Formula	Symmetry	Functional	Formation energy [eV/atom]	observed
beta-BiI	C2/m	r²SCAN+rVV10	-0.3	formation enthalpy -0.289 eV/atom (298 K)
SnO2	C2/m	HSE06 hybrid DFT	-1.5	SnO2 (P42/mnm): formation enthalpy -577.6 kJ/mol (298 K)